DFT results

MgCd3Ta2Pd18 [I4mm] by r²SCAN → formation energy per atom -0.4 eV/atom
K3Na2AuO2Te [P-4m2, #115] by SevenNet-0 (machine-learned potential) → C44 7.17 GPa, ν_VRH 0.292, speed of sound (longitudinal, polycrystalline) 3.348 km s⁻¹, transverse sound velocity v_t of the polycrystalline aggregate 1.815 km s⁻¹, elastic Debye temperature θ_D 200.3 K
Ti2Sn3 [Fdd2] by r²SCAN → cell volume per atom 21 Å³/atom
PtAgF4 [C2/m] by vdW-DF-C09 → cell volume per atom 15 Å³/atom
LaPt [P63/mmc] by MACE-MPA-0 (machine-learned potential) → formation energy per atom -1.1 eV/atom; vs expt.: LaPt (Cmcm): formation enthalpy -199 kJ/mol, or -1.03 eV/atom (298 K, high temperature calorimetry)
VNi [Pmma, #51] by r²SCAN → ρ_calc 7.856 g cm⁻³, mean nearest-neighbour distance 2.479 Å, lattice parameter a 12.42 Å, lattice parameter b 2.502 Å, cell parameter along the c axis 4.474 Å, shortest Ni–X distance (X any atom) 2.476 Å
Nb3Pd2 [I4/mmm, #139] by r²SCAN → DOS within ~0.2 eV of E_F 0.731 states/eV per atom
CoPtIr2Si4 [Pm, #6] by LDA → cell volume per atom 13 Å³/atom
GaAl5P4As2 [Cm], +2% biaxial strain in the (001) plane by LDA → electron effective mass m* 0.24 m_0
Tl2YBiS4 [Imma, #74] by PET-OMAD-S (machine-learned potential) → transverse sound velocity v_t of the polycrystalline aggregate 1.711 km s⁻¹, elastic Debye temperature θ_D 196.0 K
Fe2Ir4GaAl [P4/mmm] by LDA (remark: without LO-TO splitting) → maximum zone-center phonon frequency (no LO-TO splitting) 349 cm-1
MnCoGe [P6_3/mmc, #194] by SevenNet-l3i5 (machine-learned potential) → formation energy per atom -0.2 eV/atom